DFT results

1. reaction Ru(CH2CHCHCH2)(PhEt)* → Ru(CH2CHCHCH2)* + PhEt* on Ru(0001) precovered with 7.5 CO per nm², 1.59 nm² cell, PhEt: ethylbenzene: harmonic transition-state theory on RPBE//rev-vdW-DF2 (remark: an adsorbate's ring lies on the surface, and has nearly left its metal; an adsorbed state may be short-lived; may be too fast, as any rise to the separated fragments isn't counted; the reactant is unbound in this method, so this means little) 200 °C forward rate constant, log10(k/s⁻¹) 7.4, 300 °C forward rate constant, log10(k/s⁻¹) 8.5, 400 °C forward rate constant, log10(k/s⁻¹) 9.3
2. AsNb in I41md, free-standing (100) nanofilm (thickness 0.69 nm), 4 atomic layers, with 2.4 Cl atoms/nm² adsorbed in an ordered layer on the top face, 300 K, current along [001]: PBEsol + non-self-consistent spin-orbit coupling on rescaled r²SCAN geometries (remark: not checked against measurements; a slightly lower magnetic state may exist) Sharvin conductance per unit width with E_F shifted by -0.2 eV 0.884 G₀/nm, Sharvin conductance per unit width with E_F shifted by -0.1 eV 1.35 G₀/nm, Sharvin conductance per unit width with E_F shifted by +0.1 eV 1.75 G₀/nm, Sharvin conductance per unit width with E_F shifted by +0.2 eV 1.59 G₀/nm
3. BaO3Ti in P4mm, tetragonal perovskite structure, in shear on (011) along [100], other stresses relaxed: r2SCAN (remark: this method missed its lab check; in r2SCAN the structure is unstable, or nearly so, even before it's strained; earlier instabilities weren't tested) ideal shear strength (first maximum of the true stress) 12.8 GPa
4. bare Pd(111) surface, surface Pd atom (bonded to H and 9 Pd; 0.1 Å above the adsorbate-free surface's top heavy atom; one of 2 alike) beside reacted SiH2I2 (split into SiH (on Pd), H (on Pd) and 2 × I (on Pd)), coverage 0.95 per nm²: r²SCAN+rVV10 (remark: other products may be lower) bond distance R(Pd–H) 1.77 Å, smallest bonded Pd–Pd distance 2.72 Å, maximum Pd–Pd bond length 2.79 Å
5. gallium dangling bond back-bonded to three As atoms with an H atom added, near the interface of Al2O3 on In0.5Ga0.5As(110), 1.1 Å into the In0.5Ga0.5As from interface 1, the upper (110) face of In0.5Ga0.5As against Al2O3: HISS (remark: one site in one model; a lower structure may be missing; not checked against measurements) energy gain on capture of a free H atom (positive if bound) without change of the charge state 0 3.05 eV, binding energy relative to an isolated H atom (positive if bound) with the Fermi level at the valence band maximum of In0.5Ga0.5As 1.87 eV, hydrogen binding energy referenced to the isolated atom (Fermi energy at the center of the In0.5Ga0.5As bandgap, positive if favorable) 2.29 eV, energy released on binding a free H atom with the Fermi level at the bottom of the In0.5Ga0.5As conduction band 2.71 eV
6. GaN(10-10) (clean surface), F atom (bonded to Mo; F-Mo 1.85 Å) of intact adsorbed MoF6, coverage 1.01 per nm²: r²SCAN+rVV10 height along the surface normal, measured from the adsorbate-free slab's topmost heavy atom 3.6 Å
7. c-Si, tin–carbon defect pair (Sn_Si–C_i), net spin 1 μB at charge +1 and 0 μB at charge 0: HSE06 + one-dimensional multiphonon theory (remark: from an extrapolated curve; other routes probably dominate; such values missed their lab check badly, and real capture can be far faster) direct MPE electron capture cross section at room temperature (initial charge +1) 1.5e-24 cm², direct MPE electron capture cross section at 450 K (initial charge +1) 7.2e-23 cm², C_n (300 K, direct multiphonon capture, defect charge q = +1 before capture) 3.1e-17 cm³/s
8. Zr(NMe2)4 adsorbed on bare wurtzite ZnO(10-10), coverage 0.54 per nm², intact: ωB97M-V//r²SCAN+rVV10 (remark: not checked against measurements) binding energy to the surface (negative if bound) -4.32 eV
9. bare W(110) surface, surface W atom (bonded to 10 W, and to C and Al of the adsorbate; 0.1 Å above the adsorbate-free surface's top heavy atom) beside intact adsorbed AlMe2(OiPr), coverage 0.88 per nm²: r²SCAN ΔSCF on r²SCAN+rVV10 geometries (remark: its lab check passed, but had no case like this; at best metastable, as a reacted form is lower) binding energy of the W 4f7/2 photoemission line (zero at the Fermi level, calibrated using one measured line) 31.31 eV, W 4f7/2 BE shift from the substrate signal -0.08 eV, W 4f7/2 BE shift from the substrate line (initial-state part only) 0.07 eV, final-state contribution to the W 4f7/2 core-level shift relative to the substrate peak -0.15 eV
10. monoclinic HfO2 in P21/c, calcium–hydrogen defect pair (Ca_Hf–H_i), net spin 1 μB at charge -2 and 0 μB at charge -3, in a metastable form at charge -2: r2SCAN (remark: one charge is never the lowest (negative U); the pair isn't bound at some charges; the host also self-traps holes; from an extrapolated curve; such barriers missed their lab check, and real ones can be far lower) E_b,p (classical, CC diagram, q = -3 before capture) 0.20 eV
11. monoclinic IGZO (InGaZnO4) in P2/m, #10, Tc-on-Ga substitution, Ga and Zn ordered in rows, charge 0, spin 2, about Cs symmetry, nucleus: In with 6 O at 2.14 to 2.22 Å, 3.64 Å from the atom with the most spin, mean of 2 alike: DD-PBE0 on HSE06 geometries ¹¹⁵In nuclear quadrupole coupling constant 157 MHz, Voronoi spin population of the atom 0.005 electrons
12. β-Si3N4(0001) functionalized with NH2 at 6.0/nm² and NH at 6.0/nm², band of the bend of CH bonded to two C and Hf (mixed with the C-C stretch of CH bonded to two C and Hf; the highest in wavenumber of 5 such; 2 modes per cell) at the reacting site after the step N-H* + HfCp(NMe2)3 → N-Hf(C5H5)(NMe2)2* + HNMe2, 1.5 nm² cell: r²SCAN+rVV10 (remark: the product may have lower forms) share of the assigned vibration in the band 55 %